Calculated properties

| compound | space group | theory | magnetic moment [μB per atom] |
|---|---|---|---|
| Ti2AuGa | Cmmm | DFT (r2SCAN) | 0.0 |